r2SCAN meta-GGA run on ScNiPt3Au in R3m (remark: doubtful: the cell and its end members may not have kept one structure) finished: formation energy referenced to the F-43m phases of ScNi4Au and ScPt4Au = -64.00 meV atom⁻¹